{"formula": "CaGe2O3", "sg": "Pnma, #62", "xc": "HSE06, on the structure from r2SCAN+rVV10", "HSE06 electronic dielectric constant": 4.36}